Q: What does r2SCAN+rVV10 give for a (10-10) slab in vacuum with 6 cation layers cleaved from bulk wurtzite GaN (space group P6_3mc) (biaxial strain ε = -2%, bare surfaces) (remark: not checked against measurements)?
A: The in-plane stress along the cell's 3.12 Å edge (of the equally strained bulk crystal, positive if tensile) is -7.83 GPa, the in-plane stress perpendicular to the cell's 3.12 Å edge (of the equally strained bulk crystal, positive if tensile) is -8.86 GPa, the in-plane shear stress magnitude along the cell's 3.12 Å edge (of the equally strained bulk crystal) is 0.01 GPa, the surface stress along the cell's 3.12 Å edge (positive if tensile) is -2.20 N/m, the surface stress perpendicular to the cell's 3.12 Å edge (positive if tensile) is -0.71 N/m and the magnitude of the shear surface stress along the cell's 3.12 Å edge is 0.01 N/m.